Formula	Symmetry	Case	Theory	Remark	Result
Cs4RhO4	C2/m, No. 12	P-on-O substitution (PO), substituted fraction x = 1/16	HLE17	-	total spin moment per cell 9 μ_B; largest local spin magnetic moment μ_spin 1.575 μ_B
In8TeS2Se5	Pm, No. 6	-	MACE-MPA-0+D3(BJ) (machine-learned potential)	-	Voigt–Reuss–Hill shear modulus 13.66 GPa; polycrystalline Young's modulus (Hill) 34.67 GPa; ν_H 0.269
Cd6Te5Se	Cm	-	Stillinger-Weber (force field)	-	mean atomic volume 32.9 Å^3/atom
(110) Ba2IrO6 surface	Fm-3m, No. 225	8.6 Å thick film	DFT-r2SCAN	-	mean nearest-neighbour (NN) spacing 2.056 Å; extent of the slab's atomic coordinates along the surface normal 8.267 Å; shortest interatomic distance d_min 1.807 Å
Ta3W	-	(110)-oriented film, around 9 angstroms thick, outermost tungsten swapped out for vanadium	DFT-HSE06	-	near-Fermi-level density of states (DOS, window half-width ≈ 0.2 eV) 0.822 states/eV per atom
Sc6S5	C2/m	-	SCAN+rVV10	-	mean atomic volume 18.6 Å^3/atom
CuNiP	F-43m	-	PBEsol+DMFT	-	largest long-lived d-shell local moment in the paramagnetic state 0.084 μ_B; maximum instantaneous local moment of a d shell 0.996 μ_B
TaMoS3Se	R3m	As substituting for Se, 1 in 4	HSE06+D3(BJ)	-	near-Fermi-level density of states (DOS, window half-width ≈ 0.4 eV) 0.424 states/eV per atom
(11-20) Nb3TiC2Ge2 surface	P3m1, No. 156	6.3 Å thick film	HSE12s	-	calculated electronic band gap 0.00 eV
(110) B2 LaTl surface	-	8.3 Å thick film	DFT-HSE06	-	near-Fermi-level density of states (DOS, window half-width ≈ 0.2 eV) 1.190 states/eV per atom
Au3Ag2In4	P3m1, No. 156	-	DFT-PBEsol	doubtful	near-Fermi-level density of states (DOS, window half-width ≈ 0.2 eV) 0.344 states/eV per atom
TlCO2H	Pnna, No. 52	-	DFT-r2SCAN	-	mean atomic volume 15.6 Å^3/atom
HfAgZn	P-62m	-	MACE-MPA-0 (machine-learned potential)	-	bulk modulus K 111 GPa
Ta2Pd4Au3	C2/m	(100) surface, 8.4 Å film	DFT (LDA)	-	near-Fermi-level density of states (DOS, window half-width ≈ 0.2 eV) 0.524 states/eV per atom
ScTaO4	Pmn21	P substituting for O (site 2 of 4), 1 in 16	SOGGA	-	total spin moment per cell 1 μ_B; largest local spin magnetic moment μ_spin 0.336 μ_B
SbSeCl	C2/m, No. 12	-	rVV10	-	hole effective mass m_h* harmonically averaged over directions 0.554 m_e
ordered Ge0.125Si0.875	P-4m2, No. 115	Sb-on-Ge substitution (SbGe), substituted fraction x = 1/4	DFT-r2SCAN	-	calculated maximum gap around the Fermi energy 0.612 eV; calculated occupied-unoccupied gap 0.000 eV
AuCu	I41/amd	(100) surface, 11.3 Å film	r2SCAN+D3(BJ)-ATM	doubtful	near-Fermi-level density of states (DOS, window half-width ≈ 0.2 eV) 0.328 states/eV per atom
(100) TiSi2-type RuAl2 surface	-	3.5 Å thick film	DFT (LDA)	doubtful: it includes the strain energy of another functional's geometry	E_surf 2.34 J/m^2
NaCaVO4	Cmcm, No. 63	W-on-vanadium substitution (W_V), substituted fraction x = 1/4	r2SCAN+D3(BJ)	-	total spin moment per cell 1 μ_B; largest local spin magnetic moment μ_spin 0.286 μ_B
Zn7S6Se	R3m, No. 160	neutral S vacancy defect (VS) (site 2 of 6), 42-atom supercell, elemental reference states	r2SCAN+D3(BJ)-ATM	-	E_f 4.25 eV
(10-10) CoAuCuSn3 surface	P-3m1, No. 164	10.6 Å thick film	DFT-r2SCAN	-	electron work function 4.42 eV
(10-10) Rh2Au3Zn4 surface	P-3m1, No. 164	14.8 Å thick film	DFT-r2SCAN	-	E_surf 1.53 J/m^2
La2CoAl8	Cmmm	Hg substituting for Al (site 3 of 3), 1 in 24	r2SCAN-L	doubtful: the cell isn't fully relaxed	near-Fermi-level density of states (DOS, window half-width ≈ 0.4 eV) 0.372 states/eV per atom
tantalum disilicide	P3_112, No. 151	Mg-on-Ta substitution (MgTa), substituted fraction x = 1/9	DFT-r2SCAN	-	substitutional energy 2.74 eV
Hf2SnS6	P-31m, No. 162	-	HSE06+D3	-	electron effective mass m* 0.52 m_e
Pd4CuSn	C2/m, No. 12	-	PET-MAD-S 1.6 (machine-learned potential)	-	Voigt–Reuss–Hill shear modulus 38.36 GPa; polycrystalline Young's modulus (Hill) 105.3 GPa; ν_H 0.373; longitudinal wave velocity of the polycrystalline aggregate 4.154 km s⁻¹; aggregate shear-wave velocity V_S 1.869 km s⁻¹; Θ_D (elastic) 252.7 K
chalcopyrite CuInSe2	I-42d	Zn substituting for Cu, 1 in 10	DFT-PBEsol	doubtful	substitutional energy -0.14 eV
NiVO4	C2/m	(001) surface, 12.0 Å film	DFT-HSE06	-	largest local spin magnetic moment μ_spin 1.031 μ_B
(100) EuPtGe3 surface	I4mm, No. 107	8.9 Å thick film	DFT-HSE06	doubtful: it includes the strain energy of another functional's geometry	E_surf 0.81 J/m^2
(10-10) La2Pd3Zn6 surface	P-62m, No. 189	19.8 Å thick film	r2SCAN+SOC	-	electron work function 3.52 eV
Ba4SrSn3O12	Im-3m, No. 229	neutral O vacancy defect (VO) (next to 1 Sn), 40-atom supercell	DFT-HSE06	doubtful: a missing or small moment may come from starting with too little spin, or none	near-Fermi-level density of states (DOS, window half-width ≈ 0.4 eV) 0.588 states/eV per atom